First-principles data

crystal & space group & case & theory & remark & result \\
\hline
(100)-oriented AlCo2Ti2 surface & P4/mbm, No. 127 & 13.5 Å slab & vdW-DF3-opt2 & doubtful: it includes the strain energy of another functional's geometry & surface energy 2.40 J/m2 \\
Ga7P2Sb5 & Cm, No. 8 & neutral V_Ga (site 7 of 7), 42-atom host supercell, chemical potentials taken from the elemental phases & DFT (r2SCAN) & - & defect formation energy 3.28 eV \\
manganese aluminum germanide (MnAlGe) & Pnma, No. 62 & - & DFT (r2SCAN) & - & lattice constant a 6.182 Å; lattice constant b 3.109 Å; lattice constant c 7.998 Å \\
Al2S2Se & I41md & neutral Se-on-S antisite, 40-atom cell, from the pure elements & hybrid DFT (HSE06) & - & defect formation energy 0.40 eV \\
Ba2InPd3 & R-3m, No. 166 & neutral N_i, 24-atom host supercell & hybrid DFT (HSE06) & - & density of states within about 0.4 eV of the Fermi level 0.374 states/eV per atom \\
Ti4RhPd & P4/mmm & neutral Ti vacancy (next to 1 Pd, 4 Rh and 9 Ti), 54-atom cell & hybrid DFT (HSE06) & - & density of states within about 0.4 eV of the Fermi level 0.556 states/eV per atom \\
AgMgSe4Zn2 & I-42m, No. 121 & neutral Ag_Mg, 32-atom host supercell & DFT (PBEsol) & - & density of states within about 0.4 eV of the Fermi level 0.490 states/eV per atom \\
PdV5 & C2/m, No. 12 & - & r2SCAN+D3(BJ) & - & density of states within about 0.2 eV of the Fermi level 0.849 states/eV per atom \\
PdPt3Te8 & R-3 & - & DFT (LDA) & - & energy of formation -0.31 eV/atom \\
(100)-oriented C6TiZr5 surface & C2/m, No. 12 & 13.8 Å slab & DFT (PBEsol) & - & calculated band gap 0.00 eV \\
(001)-oriented AgSr8 surface & I4/mmm, No. 139 & 6.6 Å slab & hybrid DFT (HSE06) & - & calculated band gap 0.00 eV \\
(010)-oriented BrHK2S surface & P21/m, No. 11 & 14.4 Å slab & DFT (PBEsol) & - & calculated smallest direct gap 3.101 eV \\
(11-20)-oriented Ca3STe2 surface & P-3m1, No. 164 & 4.3 Å slab & hybrid DFT (HSE06) & - & surface energy 0.53 J/m2 \\
(10-10)-oriented NbW2 surface & P-3m1, No. 164 & 15.6 Å slab & rev-vdW-DF2 & - & surface energy 3.65 J/m2 \\
Ru4Zn2GaGe & P4/mmm & Si substituting for Ge, 1 in 4 & PET-OMAD-S (machine-learned potential) & - & substitution energy -0.80 eV \\
Ba3MgAg2 & P4/mmm & Au substituting for Ag, 1 in 8 & hybrid DFT (HSE06) & - & density of states within about 0.4 eV of the Fermi level 0.797 states/eV per atom \\